Computed values

Crystal, Space group, Case, Theory, Remark, Result
ordered Mg0.5Zn0.5SnTe2, No. 12, -, PET-MAD-S 1.6 (machine-learned potential), -, bulk modulus 44 GPa
SrInGeH, No. 156, -, DFT (PBEsol), doubtful: two programs disagree under PBEsol, hole mass (harmonic mean over directions) 0.852 m_e
Pd6Cu2AuZn3, No. 65, -, DFT (r2SCAN), doubtful, energy of mixing from Pd2AuZn and Pd2CuZn in the P4/mmm structure 18.86 meV/atom
Sc2SSe2, No. 71, at 1 GPa, DFT (r2SCAN), -, volume 22.9 Å³/atom
ordered BaSrTiTe3.5Se0.5, No. 1, -, DFT (PBEsol), -, bulk modulus 27 GPa
SrZnGa2O5, No. 5, -, DFT (PBEsol), -, mean electron effective mass 0.24 m_e
Ca3MgO, No. 221, -, DFT (r2SCAN), -, density 2.186 g/cm³; mean distance to the nearest neighbour 2.685 Å; lattice constant a 4.959 Å; mean distance from the Ca site to its 2 nearest neighbours 2.480 Å
MgBiSbF12, No. 1, -, HSE06+D3(BJ), -, lowest optical phonon at the zone centre (negative if imaginary) 68.37 cm⁻¹
PbMg2ZnSeTe3, No. 38, -, DFT (PBEsol), doubtful: the gap is so narrow that the bands may be crossed or inverted, calculated band gap 0.02 eV
Li3Ag3Sb2O8, No. 146, -, MACE-MPA-0 (machine-learned potential), -, formation energy -1.23 eV/atom
ordered CdBe2S1.5Se1.5, No. 156, -, PBEsol+D3(BJ), -, mean electron effective mass 0.25 m_e
LaAgCdSb2, P3m1, at 2 GPa, hybrid DFT (HSE06), -, lattice constant a 4.645 Å; lattice constant c 7.428 Å; density 7.212 g/cm³; mean distance to the nearest neighbour 2.899 Å; shortest distance from Cd to its first shell of neighbours 2.838 Å; longest distance from Cd to its first shell of neighbours 2.862 Å
CdBe2S2Se, No. 44, -, r2SCAN+D4, -, formation energy -1.01 eV/atom
InGa2AlO6, R-3, -, PBEsol+D3(BJ), -, mean electron effective mass 0.26 m_e
NbNi4Ga, No. 12, -, hybrid DFT (HSE06), doubtful: it relaxed to a cell whose proportions differ from the given one's by over 8%, calculated band gap 0.00 eV
Mo2AuC, No. 160, -, DFT (PBEsol), -, elastic Debye temperature 358.7 K
Rb2SeI6, No. 225, -, DFT (PBEsol), -, formation energy -0.91 eV/atom
TaMo, No. 38, -, DFT (r2SCAN), -, phonon-limited resistivity at 300 K 9.5 μΩ cm
Ta5Fe, No. 123, -1.2% biaxial strain in the (100) plane, hybrid DFT (HSE06), -, lowest optical phonon at the zone centre (negative if imaginary) 46.24 cm⁻¹
LaSc2F3At6, No. 8, -, r2SCAN+D3(BJ), -, hole mass (harmonic mean over directions) 0.459 m_e
In3AlO6, P-6m2, -, DFT (r2SCAN), -, mean electron effective mass 0.24 m_e
Li2HgSiS2Se2, C2, -, DFT (PBEsol), -, static dielectric constant 10.9
RuPd5, No. 189, -, DFT (PBEsol), doubtful: two programs disagree under PBEsol, volume 14.4 Å³/atom
MgNbCuNi, No. 216, -, DFT (PBEsol), -, elastic Debye temperature 401.4 K
Rb3ScAl2Sb3H3, No. 146, -, PET-OMat-S (machine-learned potential), -, formation energy -0.37 eV/atom
Sr2MgAu, No. 160, -, DFT (PBEsol), -, formation energy -0.37 eV/atom
Fe6ZnGe, No. 123, +0.8% biaxial strain in the (001) plane, DFT (LDA), -, net magnetic moment 1.69 μB/atom
CdI2-type hafnium diselenide, -, -, rev-vdW-DF2, -, volume 24.8 Å³/atom
SnInSeS, No. 160, -, DFT (r2SCAN), -, density of states within about 0.2 eV of the Fermi level 0.559 states/eV per atom; mean Fermi velocity 5.226 10⁵ m/s
ordered Bi2S1.5Se0.5Te, No. 160, -, r2SCAN+rVV10, -, mean electron effective mass 0.38 m_e
RbMgSbI6, P312, -, hybrid DFT (HSE06), -, calculated smallest direct gap 3.209 eV
SnAgGe, No. 216, -, SOGGA, -, lowest optical phonon at the zone centre (negative if imaginary) 102.7 cm⁻¹